[HSE06] Cu substituting for Si at the Σ19 (331)[1-10] symmetric tilt grain boundary in diamond-cubic Si, charge 0, one solute atom per 0.97 nm² (remark: not checked against measurements; its electronic state is unsure): E_seg at the most favorable segregation site, relative to a substitutional site in bulk Si (negative if bound) = -0.51 eV